{"compound": "a-InGaZnO₄ (cooling rate 270 K/ps)", "system": "O atom (bonded to 3 In and 1 Zn at 1.98 to 2.33 Å), pristine structure from quench run 1", "method": "r2SCAN with semicore states", "remark": "such values missed their lab check; a learned potential made the glass", "C_Q (e²qQ/h) of ¹⁷O [MHz]": 3.71}